## RuO4 adsorbed on the Ru(10-15) surface precovered with 8.9 × 10^14 CO/cm², 1.35 nm² cell
RPBE//rev-vdW-DF2 results
remark: the same calculation in rev-vdW-DF2 missed its lab check on clean surfaces; the layer rearranges into a higher form than its reference, and a lower one may exist; the search may have missed a lower arrangement of the layer
chemisorption or physisorption energy (negative if bound): -0.93 eV

## monoclinic HfO2(-111) hydroxylated to 2.3 terminal OH/nm² and 2.3 bridging OH/nm², reaction O-H* + O-SiCl3* → (O)2SiCl2* + HCl (later ligand exchange; following O-H* + SiCl4 → O-SiCl3* + HCl; the grafted Si is bonded to two O of the surface), 1.31 nm² cell
RPBE//r2SCAN+rVV10 results
remark: r2SCAN+rVV10 missed its lab check on barriers; other bonds change too; the forward barrier counts from a state in which a bond has already changed; the path ends above the lowest product, and the step's own rise may be far lower; the saddle may be that of another motion
largest energy rise from any state to any later state along the reaction coordinate, including product desorption: 0.86 eV

## Si3Ti5 (P63/mcm), interstitial H (H_i) diffusion
DFT-r2SCAN results
remark: not checked against measurements
activation barrier for 3D migration neglecting zero-point vibrational energy: 1.50 eV
activation barrier for 3D migration including zero-point vibrational energy: 1.54 eV

## reaction Ni(dmap)2* → Ni(CH3N(CH3)CH2C(CH3)O)(dmap)* + H* on Ni/Si-terminated NiSi(111) precovered with 3.9 CH3 per nm², 1.54 nm² cell, dmap: 1-dimethylamino-2-propoxide
RPBE//rev-vdW-DF2 results
remark: a bond is so stretched that an adsorbate may be little more than its pieces; the barrier may be far too high, as the path may not begin at the reactant's lowest pose; the layer rearranges into a higher form than its reference, and a lower one may exist
activation barrier relative to the adsorbed reactant: 3.16 eV

## C54 TiSi2(001)/TiN(111) (Ti-terminated) coincidence interface with Ru at a substitutional Si site, one solute atom per 1.38 nm², matched at 7:19 surface cells, rotated by 4.2°, TiN strained by -3.1% and -3.6%, with a the shortest axis and c the longest
DFT-PBEsol results
remark: the same calculation in r2SCAN missed its lab check; an idealized interface, with no sites tried inside the TiN; may depend strongly on the coverage; the host has moments that may be an artifact; the interface was relaxed in a higher electronic state; the conductor would break within itself first
Rice-Wang change in work of separation per solute atom, solute on the TiN fracture surface (negative if embrittling): 1.61 eV

## gaseous YCl3(py), name: trichloro(pyridine)yttrium
binary-encounter-Bethe (BEB) theory on G0W0 levels//ωB97X-D3(BJ) results
remark: not checked against measurements
Maxwellian electron-impact ionization rate coefficient at T_e = 2 eV: 6.5e-16 m³/s
Maxwellian electron-impact ionization rate coefficient at T_e = 3 eV: 5.8e-15 m³/s
Maxwellian electron-impact ionization rate coefficient at T_e = 5 eV: 3.8e-14 m³/s
Maxwellian electron-impact ionization rate coefficient at T_e = 10 eV: 2e-13 m³/s

## adsorbed Cr monomer on Si(100)-(2×1) with one Cl at each end of every surface dimer
r2SCAN+rVV10 results
remark: this method missed its lab check on barriers; the adatom is metastable, as it's lower once it enters or rearranges the surface; may depend on the cell and k-mesh
lowest hopping diffusion barrier: 0.190 eV

## alpha-Al2O3 (R-3c), Sc incorporated on the Al sublattice (ScAl), net spin 1 μB at charge +1 and 0 μB at charge 0
DFT-HSE06 results
remark: from an extrapolated curve; such barriers missed their lab check, and real ones can be far lower
classical barrier for hole capture at charge state 0 (configuration-coordinate diagram): 0.25 eV
hole capture barrier from Marcus theory (initial charge state 0): 0.28 eV

## the reaction Al(Me-amd)(CH3)* → Al(CH3)* + Me-amd* on Al-terminated NiAl(100), Me-amd: N,N'-dimethylacetamidinate
harmonic transition-state theory on r2SCAN+rVV10//rev-vdW-DF2 results
remark: the same calculation in rev-vdW-DF2 missed its lab check on barriers
lg(k_fwd/s⁻¹) at 200 °C: 4.9
lg(k_fwd/s⁻¹) at 300 °C: 6.4
lg(k_fwd/s⁻¹) at 400 °C: 7.5
log10 k_b (s⁻¹ per site, unit coverages) at 300 °C: 4.2

## tin-doped cubic-phase SrTiO3 (Pm-3m) (Sn on 3.7% of Ti sites, 6.2×10²⁰ Sn atoms per cm³), periodic array of neutral dopants, at the undoped r2SCAN lattice, no spin-orbit coupling
DFT-r2SCAN results
remark: not checked against measurements; forms that distort the whole host were lower
doping-induced valence band edge shift (aligned at the host cores): -0.015 eV
spectral weight retained by the valence band edge: 100 %
projection of the VBM state onto Sn: 0.0 %
shift of the conduction band minimum on doping, referenced to the host atomic cores: 0.027 eV
Bloch character retained by the conduction band edge: 82 %
projection of the CBM state onto Sn: 0.0 %

## interstitial indium near the interface between amorphous HfO2 and the underlying amorphous In3GaZn2O8, 0.7 Å into the amorphous In3GaZn2O8 from interface 1, bonded to 5 O at charge +3, bonded to 1 Hf + 3 O + 1 Zn at charge +1
DFT-HSE06 results
remark: one site in one model; shallow levels aren't counted
equilibrium charge state over the entire bandgap of amorphous In3GaZn2O8: 3 e

## isolated Ar atom on unsupported monolayer WSe2 (1H phase) with one upper-surface Se vacancy, in its well within the opening
r2SCAN+rVV10 results
remark: new bonds form within the sheet; an electronic state is unsure
rim widening, average in-plane displacement of the nearest W atoms away from the permeant: 0.28 Å
maximum displacement of the membrane atoms: 2.08 Å
total m_spin: 0.00 Bohr magnetons

## amorphous Ga2O3 (a-Ga2O3), Ga atom (neighbours O at 1.83, 1.84 and 1.92 Å; H at 1.60 Å; nearest metal Ga at 3.06 Å; 1.6 Å from the defect) at an O vacancy holding two H (charge +2; as one H on metal and a hydroxyl; the missing O was bonded to 3 Ga; nearest metals Ga at 1.9 Å, Ga at 2.3 Å, Ga at 2.5 Å, Ga at 2.7 Å and Ga at 2.9 Å)
DFT-r2SCAN results
remark: not checked against measurements; a learned potential made the glass; without the cell's charged background, about 0.2 eV higher per unit of positive charge; with the core hole its sign may differ
initial-state Ga 1s core-level binding energy shift relative to the Ga average in the defect-free film: -0.15 eV
initial-state gallium 1s core-electron binding energy minus that of the same atom without the defect: -0.21 eV

## monoclinic ZrO2 (P21/c), Cr on Zr's site, charge +2, atom: O with 1 Cr at 1.67 Å and 2 Zr at 2.40 to 2.47 Å, 1.7 Å from the defect
r2SCAN ΔSCF results
remark: such values missed their lab check; metastable, as the same atoms form a lower defect; the ground state's spin is unsure; less sure, as charge may have moved towards the hole
O 1s core-level shift relative to the same site in the perfect crystal: 1.57 eV
O 1s BE shift referenced to the mean over O sites in the pristine host: 1.34 eV
ΔE_B(O 1s) due to final-state effects (vs. the same site in the pristine host): -1.03 eV

## Ta (Im-3m), vacancy-assisted Rh migration, on Ta's site, paired with a vacancy of Ta
DFT-r2SCAN results
Bader charge of Rh in the lowest-energy configuration: -1.59 e
local magnetic moment on Rh in the most stable configuration: 0 Bohr magnetons
relaxation volume in the lowest-energy state: -13.2 Å^3
d_min(Rh-Ta) in the lowest-energy configuration: 2.81 Å

## monolayer-H-terminated diamond(111) (one H per top C), Cl atom (in ClMoO2; bonded to Mo) of the adsorbed product of the step C-H* + MoO2Cl2 → C-MoO2Cl* + HCl, coverage 1.14 per nm²
r2SCAN ΔSCF on r2SCAN+rVV10 geometries results
remark: its lab check passed, but had no case like this; the product may have lower forms; less sure, as electrons probably drifted into a level that the hole pulls down
Cl 2p3/2 core-level binding energy (CLBE, from the surface's pre-adsorption vacuum level, aligned to one measured peak): 203.43 eV

## O vacancy with added 2 H near the interface of SiO2 on the polar faces of 4H-SiC, 5.0 Å into the amorphous SiO2 from interface 1, the Si face, (0001), of 4H-SiC against SiO2
DFT-HSE06 results
remark: one site in one model; not checked against measurements
E_bind(2 H) referenced to free atoms, positive for binding, q = 0 for both initial and final states: 6.00 eV
binding energy (positive if bound) relative to 2 free H atoms (Fermi level at the VBM of 4H-SiC): 6.00 eV
binding energy (positive if bound) relative to 2 free H atoms (Fermi level at mid-gap of 4H-SiC): 6.00 eV
binding energy (positive if bound) relative to 2 free H atoms (Fermi level at the CBM of 4H-SiC): 6.00 eV

## H-transfer step from adsorbed SiHF2 to the Ir(100) surface, SiHF2* → SiF2* + H*
RPBE//rev-vdW-DF2 results
remark: not checked against measurements
ΔE_rxn (species adsorbed separately): -1.18 eV

## GaP (F-43m), Li_i at the core of the undissociated screw dislocation, Burgers vector 1/2⟨110⟩, line along ⟨110⟩, core structure: glide set, reconstructed with a double period, one defect per 15.4 Å of line
HSE06 on r2SCAN geometries results
remark: the same calculation in r2SCAN missed its lab check in Si
defect–dislocation binding energy at E_F = E_V + 0.4 eV, positive for attraction: 0.52 eV
defect–dislocation binding energy at E_F = E_V + 1.74 eV, positive for attraction: 1.84 eV

## amorphous Ga-Zn oxide (Ga:Zn = 1:1), Ga atom (bonded to 4 O; 3.92 Å from the defect) at an O vacancy with one H 2.5 Å away (charge -1; as H on metal; the missing O was bonded to 1 Ga and 2 Zn; the metals nearest to the vacant site are Ga at 1.6 Å, Zn at 1.7 Å, Zn at 2.2 Å, Ga at 2.9 Å and Ga at 3.3 Å)
HSE06 on r2SCAN geometries results
remark: such values missed their lab check; a learned potential made the glass; metals trap two of the electrons
⁷¹Ga quadrupolar coupling constant C_Q: -11.2 MHz

## bare Si0.5Ge0.5(100) in the p(2×2) buckled-dimer reconstruction, etch step XeF2(g) → F (on 1 Si) + XeF (on 1 Ge) (XeF2 breaking its Xe-F bond), 1.22 nm² cell
r2SCAN+rVV10 results
remark: not checked against measurements; no saddle was found; one random arrangement of the alloy
forward barrier from the starting geometry of the path: 0.00 eV

## amorphous indium-zinc oxide (1:2 In:Zn), O atom (bonded to 2 In and 2 Zn; 2.84 Å from the defect) at an O vacancy holding one H (charge -1; as H on metal; the missing O was bonded to 2 In and 2 Zn; nearest metals Zn at 1.9 Å, In at 2.1 Å, Zn at 2.4 Å, In at 2.5 Å and Zn at 2.9 Å)
DFT-r2SCAN results
remark: not checked against measurements; a learned potential made the glass; it may ionize in a larger cell; metals trap two of the electrons, and in HSE06 such forms are almost never as stable as charge +1; includes a lasting rearrangement of the glass; without the cell's charged background, about 0.2 eV higher per unit of positive charge; with the core hole its sign may differ
initial-state O 1s core-level binding energy shift relative to the O average in the defect-free film: 0.16 eV
initial-state oxygen 1s core-electron binding energy minus that of the same atom without the defect: 0.29 eV

## gaseous HfCl4(NCMe), name: (acetonitrile)tetrachlorohafnium
r2SCAN-D4//ωB97X-D3(BJ) results
remark: not checked against measurements; the ion may have a lower form
adiabatic electron affinity including structural rearrangement of the anion: 1.42 eV

## wurtzite AlN (P63mc), Ca-Ge pair (CaAl–GeAl), charge +1, spin 1/2, about C1 symmetry, nucleus: N with 4 Al at 1.86 to 1.91 Å, 2.79 Å from the atom with the most spin
PBEsol on HSE06 geometries results
a_iso(¹⁴N): 1.88 MHz
¹⁴N anisotropic hyperfine constant b (A∥ = a + 2b): 3.60 MHz
C_Q(¹⁴N): 0.13 MHz
Voronoi atomic spin population ρ: 0.067 electrons

## uncovered Cu(111) substrate, one impact of a neutral 25 eV Xe atom, incident along the normal, aimed at a point 0.1 Å from the highest Cu atom, on a line that passes 0.10 Å from Cu at the top and 1.36 Å from Cu 2.1 Å below the top, slab at 0 K, depths below the host's highest atom, negative above it
r2SCAN molecular dynamics results
remark: one trajectory, not a mean
projectile depth in the 64.8 fs snapshot: -1.16 Å
projectile depth in the 105 fs snapshot: -0.75 Å
projectile depth in the 236.6 fs snapshot: -1.21 Å
projectile depth in the 356.1 fs snapshot: -3.07 Å
projectile depth in the 430.3 fs snapshot: -4.37 Å
projectile depth in the 538 fs snapshot: -6.21 Å

## wurtzite GaN, Tc atom occupying a Ga lattice site, charge +2, spin 1, about C3v symmetry, nucleus: Ga with 4 N at 1.93 to 2.03 Å, 3.26 Å from the atom with the most spin, mean of 3 alike
DD-PBE0 on HSE06 geometries results
remark: the isotropic part lacks core polarization
⁶⁹Ga isotropic hyperfine coupling: 20.7 MHz
dipolar hyperfine coupling T(⁶⁹Ga) (A∥ = A_iso + 2T): 3.10 MHz

## bare RuAl(110), ordered monolayer of the carboxylic acid C8H8O2 (R-COOH → RCOO* + ½ H2, R = benzyl), 3.99 molecules per nm², 2 per cell
r2SCAN+rVV10 on rev-vdW-DF2 geometries results
remark: this kind of calculation missed its lab check; r2SCAN+rVV10's magnetism here may be an artefact; such changes were mostly too negative
Φ_coated − Φ_uncoated: -1.21 eV

## amorphous indium-zinc oxide (1:3 In:Zn), O atom (of those within 4 Å) whose 1s level changes most at an O vacancy holding one H (charge -1; with two electrons trapped on metals)
HSE06 on r2SCAN geometries results
remark: such values missed their lab check; a learned potential made the glass; most sites may ionize in a larger cell; some sites aren't minima in HSE06; some sites include a lasting rearrangement of the glass; most sites are probably less stable than at charge +1
unsigned ¹⁷O QCC (C_Q), avg. of the 3 O(1 In, 3 Zn) sites: 2.60 MHz
mean absolute value of C_Q(O-17) over the 3 sites bonded to 3 Zn: 4.10 MHz
mean absolute value of C_Q(O-17) over the 5 sites bonded to 4 Zn: 2.49 MHz

## clean (001) surface of GaAs in the c(4×4)α reconstruction, reaction Sb(CH3)3(g) → Sb(CH3)2* + CH3* (dissociative adsorption; Sb(CH3)2 goes to the Ga atom and CH3 to the As atom) at the two atoms of one dimer (bare Ga and bare As), the dimer is the middle one of its block, 1.28 nm² cell
transition-state theory on r2SCAN+rVV10 results
remark: this method missed its lab check on barriers; a lower path may exist
lg(r/s⁻¹) per free surface site, gas → TS, 1 Torr, 400 °C: -4.3
lg(r/s⁻¹) per free surface site, gas → TS, 1 Torr, 550 °C: -2.8
lg(r/s⁻¹) per free surface site, gas → TS, 1 Torr, 700 °C: -1.7
log10 k (s⁻¹) for barrier crossing from the adsorbed state, 400 °C: -0.7
log10 k (s⁻¹) for barrier crossing from the adsorbed state, 550 °C: 2.3
log10 k (s⁻¹) for barrier crossing from the adsorbed state, 700 °C: 4.3

## a-InGaZnO (In:Ga:Zn = 1:3:2), Ga atom (bonded to 4 O at 1.79 to 1.90 Å), defect-free, quenched sample 8
LAK on r2SCAN geometries results
remark: such values missed their lab check; a learned potential made the glass
⁷¹Ga quadrupolar coupling constant C_Q: -21.4 MHz

## a-InGaZnO (In:Ga:Zn = 3:2:1), nearest metal to an H on metal at an O vacancy holding two H (charge 0)
r2SCAN ΔSCF results
remark: not checked against measurements; a learned potential made the glass
average In 3d binding energy shift for 6 sites occupied by In, with respect to the In average in the defect-free film: -0.07 eV
In 3d CLS (min. of 6 In sites, site BE minus average In BE in the defect-free film): -0.72 eV
shift in In 3d core-electron binding energy (ΔCEBE) from the In average of the film without defects, maximum of 6 indium sites: 0.63 eV
1σ spread of the In 3d core-level binding-energy shift over 6 sites where that atom is In: 0.45 eV

## F2Sr (Fm-3m), fluorite-type structure, in shear on (001) along [100], other stresses relaxed
DFT-r2SCAN results
remark: past the first instability in r2SCAN
strain energy at 28% shear strain: 130.9 meV atom⁻¹
strain energy at 31.5% shear strain: 164.7 meV atom⁻¹
strain energy at 35% shear strain: 201.2 meV atom⁻¹
strain energy at 38.5% shear strain: 239.4 meV atom⁻¹
strain energy at 42% shear strain: 277.7 meV atom⁻¹
strain energy at 45.5% shear strain: 316.1 meV atom⁻¹